Relaxed structures from a DFT study of Ga on Si's site at the Si core of the 90° Shockley partial in SiC (F-43m)

They can include metastable forms and reference structures, such as a clean host or a free molecule. Learned potentials proposed many of the starting structures, and made any amorphous part.

The defect in the dipole's cell (C288GaSi287, charge -1), relaxed in r2SCAN:
576
Lattice="15.0888 -15.1411 0.0158 16.9147 15.1411 -0.0209 0 0 12.3218" pbc="T T T"
Si 17.458 -12.288 0.011
C 12.054 -10.414 0.01
Si 13.838 -9.778 0.009
C 8.443 -7.881 0.016
C 13.824 -7.883 0.006
Si 15.61 -7.255 0.006
C 15.645 -5.363 0.005
C 20.926 -5.375 0.006
Si 22.7 -4.786 0.023
Si 6.601 -4.692 0.01
Si 17.433 -4.734 0.003
C 22.753 -2.898 0.024
C 27.847 -2.914 0.007
C 6.523 -2.806 0.005
C 17.539 -2.844 0.001
Si 2.876 -2.193 0.01
Si 14.032 -2.195 0.002
C 2.616 -0.307 0.031
C 14.295 -0.313 0.003
Si 0.813 0.323 0.004
Si 6.033 0.37 0.014
C 16.281 2.212 -0.002
C 27.267 2.159 0.005
C 11.069 2.345 -0.005
Si 18.08 2.844 -0.005
Si 29.044 2.83 -0.007
Si 12.817 2.896 0.001
C 18.154 4.734 0.001
C 23.549 4.683 0.028
C 12.867 4.764 0.006
Si 25.352 5.333 0.004
Si 14.626 5.377 0.003
Si 19.95 5.356 0.005
C 9.351 7.259 -0.002
C 14.636 7.255 0.006
C 19.967 7.253 0.002
Si 11.106 7.857 0.02
Si 16.399 7.888 0
Si 21.756 7.889 0.007
C 11.086 9.722 0.048
C 16.363 9.775 -0.004
C 21.731 9.788 -0.004
Si 12.829 10.357 0.006
Si 18.127 10.41 -0.007
C 18.03 12.299 -0.015
Si 14.472 12.909 -0.018
Si 10.906 0.5 0.138
Si 23.544 2.757 0.065
Si 24.523 -2.323 0.17
C 25.057 -0.499 0.606
Si 8.809 0.508 1.177
C 26.591 -0.492 1.316
C 9.411 -2.736 1.447
C 13.05 -12.935 1.547
C 14.737 -10.406 1.549
C 20.03 -10.367 1.532
Si 16.508 -9.773 1.547
C 11.131 -7.886 1.546
C 16.491 -7.884 1.546
C 21.769 -7.863 1.549
Si 12.931 -7.253 1.547
Si 18.264 -7.252 1.544
Si 23.544 -7.292 1.549
C 12.967 -5.352 1.547
C 18.292 -5.368 1.544
C 7.55 -5.298 1.547
Si 20.067 -4.752 1.546
Si 9.368 -4.659 1.507
Si 14.773 -4.729 1.546
C 20.149 -2.866 1.54
C 14.88 -2.836 1.547
Si 16.696 -2.203 1.539
Si 11.337 -2.148 1.527
C 22.172 -0.38 1.49
C 16.937 -0.317 1.526
Si 18.761 0.312 1.498
Si 30.175 0.313 1.511
C 3.24 2.231 1.546
C 13.651 2.22 1.542
C 18.962 2.201 1.528
Si 15.425 2.85 1.54
Si 20.795 2.806 1.533
Si 4.974 2.894 1.508
Si 10.194 2.936 1.538
C 15.496 4.737 1.543
C 20.847 4.71 1.543
C 26.244 4.667 1.539
C 10.218 4.793 1.539
Si 6.699 5.414 1.501
Si 11.982 5.377 1.545
Si 17.274 5.369 1.541
C 17.291 7.26 1.541
C 22.668 7.253 1.549
Si 13.746 7.872 1.548
Si 19.071 7.892 1.54
C 13.715 9.75 1.549
C 19.04 9.787 1.536
Si 15.463 10.396 1.537
Si 20.821 10.432 1.534
C 15.371 12.281 1.524
Si 17.11 12.932 1.523
C 16.887 14.822 1.518
Si 14.814 -12.296 1.551
Si 11.132 -9.803 1.551
Si 7.545 -7.229 1.558
C 23.542 -5.44 1.56
Si 25.292 -4.837 1.625
C 3.823 -2.816 1.555
Si 21.924 -2.272 1.554
Si 26.966 -2.329 1.555
Si 5.611 -2.143 1.569
C 5.333 -0.267 1.617
C 11.759 -0.3 1.589
Si 3.483 0.348 1.565
Si 13.499 0.33 1.558
C 8.488 2.279 1.553
Si 26.269 2.728 1.552
Si 22.654 5.33 1.567
C 11.99 7.244 1.557
C 25.264 -2.993 1.716
C 24.384 2.109 1.656
Si 23.92 0.233 1.869
C 9.102 -0.296 2.901
Si 8.608 -2.109 3.024
C 29.278 -0.336 3.011
Si 21.341 0.27 3.019
Si 27.402 0.265 2.963
Si 7.586 2.938 3.016
C 7.577 4.801 3.043
C 15.706 -12.926 3.093
Si 17.458 -12.286 3.096
C 12.05 -10.422 3.088
C 17.392 -10.401 3.089
Si 13.835 -9.782 3.087
Si 19.153 -9.763 3.078
C 8.443 -7.884 3.096
C 13.823 -7.887 3.086
C 19.13 -7.887 3.085
Si 15.609 -7.256 3.085
Si 20.893 -7.268 3.084
Si 10.238 -7.23 3.083
C 15.646 -5.365 3.084
C 20.901 -5.409 3.089
C 10.258 -5.304 3.07
Si 22.668 -4.845 3.093
Si 12.081 -4.703 3.086
Si 17.432 -4.735 3.083
Si 6.654 -4.635 3.093
C 22.676 -3.017 3.09
C 27.848 -2.903 3.102
C 12.166 -2.806 3.095
C 17.536 -2.846 3.08
C 6.648 -2.674 3.092
Si 2.868 -2.196 3.088
Si 14.024 -2.189 3.09
Si 19.325 -2.222 3.078
C 2.621 -0.308 3.087
C 14.299 -0.307 3.111
C 19.547 -0.333 3.056
Si 0.823 0.324 3.071
Si 10.867 0.347 3.093
Si 16.105 0.325 3.085
C 11.035 2.236 3.071
C 16.289 2.213 3.078
C 21.659 2.158 3.096
C 27.242 2.164 3.065
C 5.819 2.351 3.068
Si 18.087 2.842 3.073
Si 29.032 2.819 3.061
Si 12.795 2.853 3.081
C 12.849 4.736 3.084
C 18.16 4.736 3.078
C 23.546 4.682 3.128
Si 25.353 5.329 3.086
Si 9.338 5.394 3.071
Si 14.617 5.362 3.083
Si 19.956 5.359 3.082
C 14.63 7.245 3.086
C 9.337 7.253 3.083
C 19.977 7.265 3.08
Si 11.105 7.844 3.102
Si 16.395 7.883 3.081
Si 21.772 7.907 3.085
C 11.091 9.699 3.13
C 16.36 9.77 3.077
C 21.763 9.828 3.075
Si 12.826 10.357 3.094
Si 18.124 10.407 3.073
C 18.025 12.295 3.064
Si 14.465 12.917 3.056
Si 6.016 0.503 3.21
Si 23.533 2.758 3.185
Si 24.357 -2.348 3.268
C 23.845 -0.513 3.732
Si 8.111 0.51 4.246
C 22.305 -0.5 4.405
C 26.733 -0.381 4.548
C 13.034 -12.939 4.624
Si 14.805 -12.3 4.629
C 14.732 -10.409 4.629
C 20.027 -10.364 4.631
Si 11.15 -9.781 4.629
Si 16.504 -9.774 4.628
C 11.14 -7.874 4.622
C 16.487 -7.886 4.627
C 21.775 -7.879 4.623
Si 18.259 -7.256 4.623
Si 23.545 -7.287 4.637
Si 7.545 -7.231 4.637
Si 12.936 -7.248 4.624
C 12.973 -5.353 4.621
C 18.286 -5.374 4.625
C 23.543 -5.429 4.645
C 7.55 -5.304 4.633
Si 20.059 -4.764 4.625
Si 9.367 -4.665 4.624
Si 14.776 -4.729 4.624
C 20.135 -2.889 4.622
C 3.807 -2.832 4.623
C 14.886 -2.84 4.623
C 9.406 -2.743 4.622
Si 21.906 -2.328 4.612
Si 26.959 -2.273 4.632
Si 16.698 -2.203 4.621
Si 5.577 -2.144 4.627
C 16.941 -0.318 4.621
Si 3.42 0.336 4.645
Si 13.439 0.34 4.648
Si 18.742 0.317 4.603
Si 30.153 0.309 4.571
C 3.25 2.229 4.623
C 13.647 2.221 4.624
C 18.951 2.207 4.617
C 8.439 2.319 4.561
Si 15.427 2.847 4.619
Si 20.776 2.821 4.621
Si 26.338 2.807 4.637
Si 4.98 2.908 4.617
Si 10.195 2.897 4.599
C 15.495 4.735 4.622
C 20.84 4.721 4.627
C 26.279 4.711 4.621
C 10.215 4.766 4.61
Si 22.648 5.342 4.649
Si 6.699 5.397 4.591
Si 11.981 5.367 4.626
Si 17.274 5.366 4.619
C 11.986 7.235 4.639
C 17.29 7.256 4.62
C 22.665 7.259 4.63
Si 13.746 7.866 4.627
Si 19.07 7.887 4.62
C 13.716 9.741 4.628
C 19.037 9.78 4.613
Si 15.461 10.396 4.616
Si 20.816 10.423 4.613
C 15.369 12.286 4.602
Si 17.11 12.932 4.601
C 16.887 14.824 4.584
Si 25.299 -4.829 4.684
C 25.278 -2.975 4.74
Si 11.297 -2.154 4.651
C 5.165 -0.284 4.68
C 11.583 -0.272 4.695
C 24.557 2.142 4.741
Si 24.988 0.259 4.954
C 7.826 -0.29 5.957
Si 21.513 0.261 6.049
Si 8.32 -2.14 6.092
C 19.634 -0.335 6.103
C 29.359 -0.34 6.126
Si 27.567 0.263 6.082
C 21.691 2.159 6.138
C 5.872 2.255 6.144
Si 7.59 2.931 6.1
C 7.576 4.79 6.129
Si 9.342 5.383 6.149
C 18.03 12.298 6.146
Si 14.47 12.907 6.143
C 15.706 -12.926 6.171
Si 17.459 -12.286 6.173
C 12.053 -10.415 6.171
C 17.393 -10.397 6.169
Si 13.836 -9.778 6.17
Si 19.149 -9.745 6.164
C 8.443 -7.882 6.177
C 13.822 -7.883 6.167
C 19.135 -7.869 6.164
Si 15.608 -7.254 6.167
Si 20.906 -7.257 6.163
Si 10.243 -7.242 6.164
C 15.644 -5.362 6.166
C 20.926 -5.38 6.167
C 10.274 -5.333 6.15
Si 22.699 -4.788 6.184
Si 6.601 -4.694 6.171
Si 12.091 -4.716 6.162
Si 17.432 -4.733 6.164
C 22.753 -2.9 6.185
C 27.845 -2.917 6.168
C 6.524 -2.807 6.166
C 12.197 -2.826 6.161
C 17.538 -2.843 6.162
Si 2.875 -2.194 6.171
Si 14.034 -2.197 6.163
Si 19.336 -2.218 6.153
C 2.614 -0.309 6.192
C 14.298 -0.314 6.164
Si 0.811 0.322 6.164
Si 16.095 0.324 6.152
Si 6.052 0.361 6.176
C 16.285 2.212 6.159
C 27.265 2.158 6.166
C 11.078 2.345 6.154
Si 18.082 2.844 6.156
Si 23.544 2.757 6.226
Si 29.041 2.83 6.154
Si 12.828 2.897 6.161
C 18.155 4.735 6.162
C 23.549 4.683 6.189
C 12.869 4.765 6.167
Si 25.352 5.332 6.165
Si 14.629 5.377 6.164
Si 19.95 5.356 6.166
C 9.339 7.241 6.159
C 14.636 7.255 6.167
C 19.967 7.254 6.163
Si 11.102 7.848 6.181
Si 16.4 7.888 6.161
Si 21.756 7.889 6.167
C 11.081 9.714 6.208
C 16.363 9.775 6.157
C 21.731 9.789 6.157
Si 12.826 10.353 6.167
Si 18.127 10.41 6.154
Si 24.522 -2.325 6.331
Si 10.917 0.5 6.297
C 25.056 -0.5 6.767
Si 8.814 0.503 7.322
C 26.59 -0.494 7.477
C 9.412 -2.743 7.605
C 8.451 2.317 7.611
C 13.048 -12.935 7.706
Si 14.811 -12.295 7.71
C 14.736 -10.405 7.709
C 20.029 -10.368 7.692
Si 11.132 -9.803 7.713
Si 16.507 -9.771 7.709
C 11.13 -7.887 7.708
C 16.49 -7.883 7.706
C 21.774 -7.882 7.699
Si 12.931 -7.253 7.709
Si 18.262 -7.252 7.705
Si 23.544 -7.297 7.713
Si 7.546 -7.23 7.719
C 12.967 -5.353 7.709
C 18.291 -5.368 7.704
C 23.541 -5.446 7.72
C 7.551 -5.3 7.707
Si 20.066 -4.751 7.705
Si 9.369 -4.664 7.667
Si 14.772 -4.729 7.708
C 20.149 -2.865 7.7
C 3.824 -2.815 7.715
C 14.88 -2.836 7.709
Si 21.924 -2.272 7.714
Si 26.965 -2.33 7.716
Si 11.338 -2.151 7.686
Si 16.696 -2.203 7.701
Si 5.611 -2.143 7.728
C 22.172 -0.38 7.65
C 11.761 -0.302 7.747
C 16.938 -0.317 7.688
Si 3.482 0.343 7.724
Si 13.502 0.329 7.719
Si 18.761 0.313 7.66
Si 30.173 0.312 7.671
C 3.258 2.228 7.693
C 13.659 2.22 7.699
C 18.963 2.201 7.69
Si 26.268 2.728 7.713
Si 20.796 2.806 7.695
Si 4.986 2.9 7.682
Si 10.202 2.942 7.685
Si 15.43 2.85 7.7
C 15.497 4.737 7.704
C 20.847 4.711 7.704
C 26.243 4.667 7.7
C 10.219 4.793 7.7
Si 22.654 5.33 7.728
Si 6.698 5.398 7.674
Si 11.987 5.378 7.707
Si 17.275 5.369 7.702
C 11.988 7.243 7.718
C 17.291 7.26 7.702
C 22.668 7.252 7.71
Si 13.746 7.871 7.709
Si 19.071 7.892 7.701
C 13.713 9.749 7.71
C 19.04 9.787 7.696
Si 15.462 10.395 7.697
Si 20.821 10.432 7.696
C 15.37 12.28 7.685
Si 17.109 12.931 7.684
C 16.885 14.821 7.678
Si 25.29 -4.84 7.787
C 5.334 -0.26 7.77
C 24.383 2.108 7.817
C 25.263 -2.995 7.876
Si 23.92 0.232 8.03
C 9.097 -0.295 9.04
Si 27.402 0.265 9.124
C 15.706 -12.926 9.246
C 12.05 -10.422 9.25
C 17.392 -10.401 9.246
Si 13.835 -9.782 9.249
Si 19.153 -9.764 9.246
C 13.823 -7.887 9.247
C 19.13 -7.887 9.243
Si 15.609 -7.256 9.247
Si 20.893 -7.268 9.239
Si 10.237 -7.23 9.245
C 15.646 -5.366 9.246
C 20.9 -5.409 9.242
C 10.258 -5.304 9.232
Si 12.081 -4.703 9.248
Si 17.432 -4.735 9.244
C 17.535 -2.846 9.242
C 6.647 -2.675 9.249
Si 2.867 -2.197 9.249
Si 19.325 -2.222 9.238
Si 8.606 -2.108 9.176
C 2.621 -0.309 9.246
C 19.547 -0.333 9.218
C 29.278 -0.336 9.172
Si 0.823 0.324 9.23
Si 10.863 0.347 9.248
Si 16.104 0.325 9.247
Si 21.341 0.27 9.18
C 11.037 2.236 9.211
C 16.288 2.213 9.24
C 27.242 2.164 9.225
C 5.824 2.347 9.231
Si 18.087 2.842 9.235
Si 29.032 2.819 9.221
Si 7.59 2.936 9.172
Si 12.796 2.853 9.233
C 12.848 4.735 9.245
C 18.16 4.736 9.24
C 7.577 4.799 9.206
Si 25.352 5.329 9.247
Si 9.338 5.393 9.24
Si 14.617 5.362 9.244
Si 19.956 5.359 9.243
C 14.63 7.245 9.246
C 9.337 7.252 9.245
C 19.977 7.264 9.241
Si 16.395 7.882 9.242
Si 21.772 7.907 9.246
C 16.36 9.77 9.237
C 21.762 9.828 9.236
Si 18.124 10.407 9.234
C 18.025 12.295 9.225
Si 14.465 12.916 9.217
Si 17.458 -12.287 9.25
C 8.443 -7.884 9.257
Si 22.668 -4.845 9.253
Si 6.653 -4.636 9.253
C 22.676 -3.017 9.25
C 27.848 -2.903 9.263
C 12.165 -2.806 9.257
Si 14.023 -2.189 9.251
C 14.298 -0.307 9.273
C 21.659 2.158 9.258
Si 23.533 2.758 9.347
C 23.546 4.682 9.29
Si 11.104 7.844 9.265
C 11.091 9.699 9.291
Si 12.826 10.357 9.256
Si 24.357 -2.348 9.428
Si 6.018 0.497 9.376
C 23.845 -0.512 9.892
Si 8.117 0.507 10.399
C 22.305 -0.5 10.565
C 8.489 2.279 10.623
C 26.734 -0.379 10.709
Si 30.154 0.31 10.731
Si 10.192 2.891 10.749
C 16.888 14.825 10.744
C 13.036 -12.938 10.783
Si 14.808 -12.301 10.788
C 14.733 -10.409 10.789
C 20.029 -10.366 10.792
Si 11.15 -9.78 10.79
Si 16.506 -9.776 10.789
C 11.141 -7.873 10.784
C 16.488 -7.887 10.787
C 21.77 -7.862 10.772
Si 18.261 -7.257 10.784
Si 23.545 -7.282 10.801
Si 7.544 -7.23 10.797
Si 12.936 -7.248 10.786
C 12.972 -5.352 10.783
C 18.287 -5.375 10.785
C 23.544 -5.424 10.805
C 7.55 -5.302 10.793
Si 20.061 -4.765 10.784
Si 25.301 -4.826 10.846
Si 9.365 -4.66 10.784
Si 14.776 -4.729 10.785
C 20.135 -2.89 10.782
C 3.805 -2.835 10.783
C 14.886 -2.84 10.785
C 9.403 -2.736 10.78
Si 21.907 -2.328 10.773
Si 26.96 -2.272 10.793
Si 11.294 -2.151 10.811
Si 16.698 -2.204 10.782
Si 5.575 -2.145 10.786
C 5.16 -0.296 10.834
C 16.94 -0.318 10.782
Si 3.421 0.338 10.804
Si 13.433 0.341 10.808
Si 18.742 0.316 10.764
C 3.235 2.229 10.771
C 13.639 2.222 10.783
C 18.95 2.206 10.778
Si 15.422 2.846 10.779
Si 20.776 2.82 10.782
Si 26.339 2.808 10.798
Si 4.973 2.898 10.791
C 15.494 4.735 10.783
C 20.84 4.721 10.788
C 26.279 4.712 10.783
C 10.214 4.765 10.772
Si 22.648 5.342 10.81
Si 6.702 5.411 10.765
Si 11.977 5.366 10.789
Si 17.273 5.365 10.781
C 11.988 7.236 10.8
C 17.289 7.256 10.781
C 22.665 7.259 10.791
Si 13.746 7.866 10.788
Si 19.069 7.887 10.781
C 13.717 9.742 10.789
C 19.036 9.779 10.774
Si 15.462 10.396 10.777
Si 20.815 10.422 10.774
C 15.37 12.287 10.763
Si 17.111 12.933 10.762
C 25.279 -2.972 10.901
C 11.576 -0.27 10.853
C 24.557 2.143 10.902
Si 24.989 0.259 11.115
C 7.82 -0.281 12.122
Si 21.513 0.26 12.21
Si 27.568 0.264 12.242
C 15.703 -12.926 12.331
C 17.393 -10.398 12.329
Si 19.153 -9.747 12.324
C 19.137 -7.869 12.325
Si 20.908 -7.253 12.323
Si 10.242 -7.239 12.325
C 10.273 -5.329 12.311
Si 12.091 -4.713 12.323
C 12.195 -2.823 12.322
Si 19.337 -2.22 12.314
Si 8.316 -2.127 12.253
C 19.635 -0.336 12.264
C 29.361 -0.338 12.287
Si 16.092 0.324 12.313
C 5.768 2.21 12.309
C 21.691 2.159 12.299
Ga 7.591 2.942 12.255
C 7.575 4.902 12.292
Si 9.332 5.398 12.31
